Calculated properties

## rhombohedral InGaSe2 (space group No. 160), 2D form, 3 layers
HSE06@PBE results
computed band gap: 1.3 eV

## rock-salt ScN (space group Fm-3m), (001) surface, 6.8 Å film
r2SCAN results
remark: doubtful: it includes the strain energy of another functional's geometry
surface energy: 1.4 J/m²